LaYIn6 [P4/mmm] by isotropic Eliashberg theory in r²SCAN -> superconducting critical temperature Tc from the isotropic Eliashberg equations 0.8 K
ZnGa₂O₄ spinel by PBEsol, Reuss's bound at 300 K -> PBEsol-calculated K_Reuss at 300 K 179.6 GPa [measured: bulk modulus 233 GPa (spinel)]
Mg2 O4 Si1 [#36] by r²SCAN0 -> formation enthalpy -2.93 eV per atom [measured: Mg2 O4 Si1 (Pnma): formation enthalpy -2174 kJ/mol, or -3.2189 eV/atom (298 K)]
Pb1 Se2 Sn1 [#166] by r²SCAN+rVV10, Reuss's bound at 300 K -> r2SCAN Reuss-averaged bulk modulus at 300 K 49.8 GPa